Calculated properties

Task: estimate the DFT-LDA result for ZrP<sub>2</sub> (P6/mmm) (in the unit cell of ZrGa<sub>2</sub>).
Answer: DOS within ~0.2 eV of E<sub>F</sub> 0.515 states/eV per atom and average Fermi velocity 7.570 10⁵ m/s

Task: estimate the rVV10+U result for ErPtBi (F-43m).
Answer: DOS within ~0.2 eV of E<sub>F</sub> 0.093 states/eV per atom, electron spin polarization in an energy window around E<sub>F</sub> -18.41 % and largest local magnetic moment (spin contribution) 3.027 μ_B

Task: estimate the WC result for MnPtCu2 (I4/mmm) (+4.5% uniaxial strain along [110]).
Answer: DOS within ~0.2 eV of E<sub>F</sub> 0.417 states/eV per atom, average Fermi velocity 5.822 10⁵ m/s, electron spin polarization in an energy window around E<sub>F</sub> -20.94 % and largest local magnetic moment (spin contribution) 3.727 μ_B

Task: estimate the DFT (r2SCAN) result for Pd<sub>8</sub>Te (I4/mmm).
Answer: DOS within ~0.2 eV of E<sub>F</sub> 0.980 states/eV per atom

Q: What does r²SCAN+rVV10 give for SrCo<sub>2</sub>Sn<sub>2</sub> (I4/mmm)?
A: The DOS within ~0.2 eV of E<sub>F</sub> is 0.556 states/eV per atom.

Q: What does optB88-vdW give for MoAl (P6<sub>3</sub>/mmc)?
A: The DOS within ~0.2 eV of E<sub>F</sub> is 0.686 states/eV per atom and the average Fermi velocity is 5.672 10⁵ m/s.

Task: estimate the hybrid DFT (HSE06) result for V<sub>2</sub>AuCu (P4/mmm).
Answer: DOS within ~0.2 eV of E<sub>F</sub> 0.702 states/eV per atom and average Fermi velocity 3.953 10⁵ m/s

Q: What does SCAN give for CaLaAuGa (F-43m)?
A: The DOS within ~0.2 eV of E<sub>F</sub> is 0.571 states/eV per atom and the average Fermi velocity is 5.382 10⁵ m/s.

Task: estimate the DFT (PBEsol) result for Ge<sub>3</sub>C (P3m1).
Answer: DOS within ~0.2 eV of E<sub>F</sub> 0.297 states/eV per atom

Q: What does DFT-LDA give for YNiAl (P-62m)?
A: The DOS within ~0.2 eV of E<sub>F</sub> is 0.797 states/eV per atom.

Task: estimate the DFT-LDA result for MoNiSn (P6<sub>3</sub>/mmc).
Answer: DOS within ~0.2 eV of E<sub>F</sub> 1.251 states/eV per atom

Q: What does vdW-DF3-opt1 give for Mo<sub>2</sub>N (R-3m)?
A: The DOS within ~0.2 eV of E<sub>F</sub> is 0.570 states/eV per atom and the average Fermi velocity is 4.084 10⁵ m/s.

Task: estimate the DFT (r2SCAN) result for Mg<sub>2</sub>LaCu (F-43m).
Answer: DOS within ~0.2 eV of E<sub>F</sub> 0.466 states/eV per atom and average Fermi velocity 3.503 10⁵ m/s

Q: What does DFT (r2SCAN) give for BaLa<sub>3</sub>Zn<sub>2</sub> (P4mm) (remark: doubtful)?
A: The DOS within ~0.2 eV of E<sub>F</sub> is 0.883 states/eV per atom.

Task: estimate the DFT (r2SCAN) result for HfTaIn<sub>4</sub> (P4/mmm) (biaxially strained by +2% in the (001) plane, cell otherwise fixed).
Answer: DOS within ~0.2 eV of E<sub>F</sub> 0.493 states/eV per atom, E(ε) − E(0) 10.81 meV atom⁻¹ and mean biaxial stress (tension positive) 3.696 GPa

Task: estimate the DFT (PBEsol) result for Ba2SrRuSe6 (R-3).
Answer: DOS within ~0.2 eV of E<sub>F</sub> 0.849 states/eV per atom, electron spin polarization in an energy window around E<sub>F</sub> 13.03 %, elastic stiffness coefficient c<sub>11</sub> 70.64 GPa, elastic stiffness coefficient c<sub>12</sub> 53.70 GPa, elastic stiffness coefficient c<sub>13</sub> 25.73 GPa and elastic stiffness coefficient c<sub>33</sub> 49.68 GPa

Q: What does SCAN give for TiNb<sub>2</sub>Al<sub>2</sub> (P4/mbm) (in the unit cell of TiMo<sub>2</sub>Al<sub>2</sub>)?
A: The DOS within ~0.2 eV of E<sub>F</sub> is 0.710 states/eV per atom.

Task: estimate the r²SCAN+rVV10 result for MgRhZn (Amm2).
Answer: DOS within ~0.2 eV of E<sub>F</sub> 0.245 states/eV per atom

Task: estimate the DFT (r2SCAN) result for Zr<sub>3</sub>Ti<sub>3</sub>Al<sub>2</sub>Si (P-62m).
Answer: DOS within ~0.2 eV of E<sub>F</sub> 1.023 states/eV per atom

Q: What does AM05 give for PdNiAuIn (Pmmm) (-1% biaxial strain parallel to (001))?
A: The DOS within ~0.2 eV of E<sub>F</sub> is 0.283 states/eV per atom, the E(ε) − E(0) is 2.418 meV atom⁻¹ and the mean biaxial stress (tension positive) is -2.497 GPa.

Task: estimate the SCAN+rVV10 result for CaYSe<sub>2</sub> (P4/mmm).
Answer: DOS within ~0.2 eV of E<sub>F</sub> 0.304 states/eV per atom and average Fermi velocity 7.826 10⁵ m/s

Task: estimate the DFT (PBEsol) result for Zr<sub>2</sub>Ag<sub>3</sub> (P4/nmm).
Answer: DOS within ~0.2 eV of E<sub>F</sub> 0.630 states/eV per atom

Q: What does DFT (r2SCAN) give for Zr2Zn (P63/mmc)?
A: The DOS within ~0.2 eV of E<sub>F</sub> is 1.413 states/eV per atom, the orientationally averaged unscreened plasma frequency is 3.545 eV, the ab-plane unscreened plasma frequency is 3.585 eV, the c-axis Drude plasma frequency is 3.462 eV, the ρ × λ (directional average) is 11.15 10⁻¹⁶ Ω m² and the (ρλ)_ab is 11.07 10⁻¹⁶ Ω m².

Q: What does DFT (PBEsol) give for MgScZr (I4mm)?
A: The DOS within ~0.2 eV of E<sub>F</sub> is 0.795 states/eV per atom, the average Fermi velocity is 2.789 10⁵ m/s, the G<sub>VRH</sub> is 33.51 GPa, the aggregate Young's modulus Y (VRH) is 84.94 GPa, the elastic stiffness coefficient c<sub>11</sub> is 108.2 GPa and the elastic stiffness coefficient c<sub>12</sub> is 31.09 GPa.